{"formula": "W₃GeSi₂", "sg": "P4/mmm", "xc": "DFT-PBEsol", "incompressibility [GPa]": 237}
{"formula": "Cu2GaS3", "sg": "Cm", "xc": "DFT-HSE06", "V/N [A^3/atom]": 18.5}
{"formula": "sodium gold barium telluride (NaAuBaTe₂)", "sg": "P2/c", "xc": "DFT-r2SCAN", "ΔHf [eV/atom]": -1.21}
{"formula": "MgYNO", "sg": "Pmc21", "xc": "vdW-DF3-opt2", "electron effective mass m* [mₑ]": 0.30}
{"formula": "Th₄N₄I₃Br", "sg": "I4mm", "xc": "DFT-PBEsol", "ΘD (elastic) [K]": 190.4}
{"formula": "lanthanum silver fluoride (LaAgF₄)", "sg": "P4/mmm", "xc": "DFT-PBEsol", "incompressibility [GPa]": 75}
{"formula": "Ga₂B₂P₃Sb", "sg": "R3m", "xc": "DFT-PBEsol", "lowest optical-branch frequency at the BZ center (negative for an imaginary mode) [cm⁻¹]": 66.79}
{"formula": "In2S", "sg": "Cmcm", "case": "-4.5% biaxial strain in the (001) plane, other dimensions held", "xc": "DFT-r2SCAN", "computed electronic band gap [eV]": 0.00}
{"formula": "In3BP4", "sg": "R3m", "xc": "AM05", "DOS near EF (about ±0.2 eV) [states/eV per atom]": 0.033}
{"formula": "tin germanide (SnGe)", "sg": "P6̄m2", "case": "-3% uniaxial deformation along [0001]", "xc": "DFT (LDA)", "V/N [A^3/atom]": 27.6}
{"formula": "Ga2Al2P3N", "sg": "R3m", "xc": "DFT-r2SCAN", "electron effective mass m* [mₑ]": 0.20}
{"formula": "Ba2PI", "sg": "R-3m", "xc": "AM05", "computed Eg (direct) [eV]": 1.287}
{"formula": "CsNaH2I4", "sg": "I422", "xc": "DFT-HSE06", "ΔHf [eV/atom]": -0.78}
{"formula": "beta-mercuric sulfide", "case": "(001)-plane biaxial strain: +1%", "xc": "PET-OMAD-S+D3(BJ) (machine-learned potential)", "lowest optical-branch frequency at the BZ center (negative for an imaginary mode) [cm⁻¹]": 175.6}
{"formula": "cerium iron germanide (CeFeGe₃)", "sg": "I4mm", "case": "-2% uniaxial deformation along [001]", "xc": "CHGNet 0.3.0 (machine-learned potential)", "remark": "without LO-TO splitting", "highest optical phonon frequency at Γ [cm⁻¹]": 272}
{"formula": "Hg₈S₇Se", "sg": "P3m1", "xc": "PET-MAD-S 1.6 (machine-learned potential)", "ΔHf [eV/atom]": -0.23}
{"formula": "intermetallic Ni₅Au", "sg": "P4/mmm", "xc": "DFT-PBEsol", "ΔHf [eV/atom]": 0.09}
{"formula": "half-Heusler RuZrTe", "case": "+2.4% strain along the [111] axis, no transverse cell relaxation", "xc": "DFT-r2SCAN", "computed Eg (direct) [eV]": 1.196}
{"formula": "β-cobalt(II) pyrophosphate", "xc": "HISS", "maximum site-projected spin moment [μ_B]": 2.747}
{"formula": "potassium thallium chloride (K₂TlCl₃)", "sg": "Immm", "xc": "DFT-PBEsol", "remark": "without LO-TO splitting", "highest optical phonon frequency at Γ [cm⁻¹]": 142}
{"formula": "yttrium cobalt germanide (Y₂Co₃Ge)", "sg": "R3̄m", "xc": "DFT-HSE06", "DOS near EF (about ±0.4 eV) [states/eV per atom]": 0.493, "shear modulus (VRH average) [GPa]": 47.37, "VRH Young's modulus [GPa]": 126.8, "c11 [GPa]": 223.0, "c12 [GPa]": 61.22, "c13 [GPa]": 94.28}
{"formula": "Y₂SiS", "sg": "P4/mmm", "xc": "DFT-PBEsol", "DOS near EF (about ±0.2 eV) [states/eV per atom]": 0.204, "⟨vF⟩ [10⁵ m/s]": 5.735, "shear modulus (VRH average) [GPa]": 51.82, "VRH Young's modulus [GPa]": 128.9, "c11 [GPa]": 140.0, "c12 [GPa]": 85.87}
{"formula": "post-aragonite strontium carbonate", "sg": "Pmmn", "xc": "revTPSS", "remark": "doubtful", "electron effective mass m* [mₑ]": 1.86}
{"formula": "CaHP", "sg": "Pnma", "xc": "optB86b-vdW", "ΔHf [eV/atom]": -0.79}